ScMo2 (P63/mmc) | r2SCAN | worst-axis ρ_0λ: 17.7 ×10⁻¹⁶ Ω m²
MgNiSn2 (Cmmm) | r2SCAN | worst-axis ρ_0λ: 27.6 ×10⁻¹⁶ Ω m²